RuMo in P-6m2, No. 187 by r²SCAN => volume 14.5 Å³ per atom
ordered W0.5Mo0.5S1.5Se0.5 in Cm, No. 8 by PET-MAD-S 1.6+D3(BJ) (machine-learned potential) => volume 18.5 Å³ per atom